DFT results

| compound | space group | case | method | result |
|---|---|---|---|---|
| dolomite-type B2MgO6Sn | - | - | DFT-PBEsol | calculated bandgap energy 3.8 eV |
| ordered HfS1.75Se0.25 | P3m1, no. 156 | - | r2SCAN+D3(BJ) | electron band mass 0.64 m_0 |
| AlBN2 | Cmm2, no. 35 | - | rev-vdW-DF2 | volume per atom 12 A^3/atom |
| ordered Sc0.75Al0.25N | P2_1/m, no. 11 | (001)-plane biaxial strain: -3.6% | DFT-r2SCAN | energy difference ΔE with respect to the unstrained lattice 50.55 meV/atom; mean biaxial stress (tension positive) -21.95 GPa |
| C4PbSi3 | P3m1, no. 156 | -0.75% [11-20] uniaxial strain | DFT-PBE | ⟨ε_⊥⟩ 0.118 % |
| ordered CdSn0.5Si0.25Ge0.25O3 | R-3, no. 148 | - | r2SCAN+rVV10 | enthalpy of formation -1.8 eV/atom |
| AlIn2O6Sc | Cm, no. 8 | -3% [100] uniaxial strain | DFT (LDA) | directional harmonic mean hole mass ⟨1/m_h*⟩⁻¹ 2.396 m_0 |
| Sc3GaN4 | P4/mmm | - | DFT-PBEsol | Hill-averaged shear modulus G_H 150.4 GPa; modulus of elasticity (Hill average) 364.6 GPa; C11 424.6 GPa; C12 76.70 GPa; C13 128.5 GPa; C33 384.1 GPa |
| Ir3Ge7-type Mo3Sb7 | - | - | AM05 | calculated bandgap energy 0.0 eV |
| ordered LiTa0.5Nb0.5O3 | R-3, no. 148 | -1.5% [11-20] uniaxial strain | DFT-PBEsol | ⟨ε_⊥⟩ 0.333 % |
| ordered In0.5Ga0.5S0.5Te0.5 | Pm, no. 6 | (001)-plane biaxial strain: +0.8% | AM05 | calculated direct gap E_g,dir 1.155 eV |
| Hf2Ni3Si4 | Cmce, no. 64 | (001)-plane biaxial strain: +3% | optB88-vdW | D(E) averaged from about 0.4 eV below to about 0.4 eV above E_F 0.434 states/eV per atom; energy difference ΔE with respect to the unstrained lattice 21.58 meV/atom; mean biaxial stress (tension positive) 7.875 GPa |